Q: What does r2SCAN give for Pt₅PdZr₂ in Pbam?
A: The mean atomic volume is 16 Å³/atom.

Q: What does r2SCAN shifted to the HSE06 gap give for VCu₂AgSe₄ in P4̄2m?
A: The refractive index at 589 nm (E ⊥ c) is 3.68 and the index of refraction along c at a wavelength of 589 nm is 3.33.